The reaction Y-O-H* + Hf(NMe2)4 → Y-O-Hf(NMe2)3* + HNMe2 (next cycle's ligand exchange; following O-H* + YCp3 → O-Y(C5H5)2* + CpH and then O-Y(C5H5)2* + H2O → O-Y(C5H5)(OH)* + CpH and then O-Y(C5H5)(OH)* + H2O → O-Y(OH)2* + CpH; the grafted Y is bonded to three O and one OH of the surface) on α-cristobalite SiO₂(101) surface with a single-silanol density of 4.9 nm⁻² (periodic surface cell, 1.63 nm²) was studied in RPBE//r2SCAN+rVV10 (remark: not checked against measurements; a surface group had already gained or lost an atom, unlike in the equation; includes a rearrangement after desorption; other bonds change too; the reference surface relaxed to a lower form; the starting fragment isn't quite the equation's), where its energy of desorption of the gaseous product equals -1.27 eV.